{"compound": "ScIrGa₂", "space_group": "Cmcm", "system": "pressure: 1.5 GPa", "method": "HSE06", "remark": "without LO-TO splitting", "highest-frequency Γ mode without LO–TO splitting [cm⁻¹]": 235}
{"compound": "AuPd2In", "space_group": "P4/mmm", "method": "PBEsol", "remark": "without LO-TO splitting", "highest-frequency Γ mode without LO–TO splitting [cm⁻¹]": 187}
{"compound": "ScIn₂AlN₄", "space_group": "C2/m", "method": "PBEsol", "remark": "without LO-TO splitting", "highest-frequency Γ mode without LO–TO splitting [cm⁻¹]": 618}
{"compound": "Ta₃CrRu₄", "space_group": "Im3̄m", "system": "keeping the V₃CrRu₄ lattice", "method": "PET-OMat-S (machine-learned potential)", "remark": "without LO-TO splitting", "highest-frequency Γ mode without LO–TO splitting [cm⁻¹]": 299}
{"compound": "γ′-Ni3Al", "space_group": "Pm-3m", "system": "+1.2% biaxial strain in the (110) plane", "method": "r2SCAN", "remark": "without LO-TO splitting", "highest-frequency Γ mode without LO–TO splitting [cm⁻¹]": 343}
{"compound": "Ni₃Sn₄", "space_group": "C2/m", "system": "applied [010]–[100] shear of +3.6%", "method": "PET-OMat-S (machine-learned potential)", "remark": "without LO-TO splitting", "highest-frequency Γ mode without LO–TO splitting [cm⁻¹]": 237}
{"compound": "Ni₂Co₃Pd", "space_group": "P6̄m2", "system": "-1% biaxial strain parallel to (112̄0)", "method": "EAM (force field)", "remark": "without LO-TO splitting", "highest-frequency Γ mode without LO–TO splitting [cm⁻¹]": 315}
{"compound": "Ti₃RuPd₄", "space_group": "P4/mmm", "method": "PBEsol", "remark": "without LO-TO splitting", "highest-frequency Γ mode without LO–TO splitting [cm⁻¹]": 303}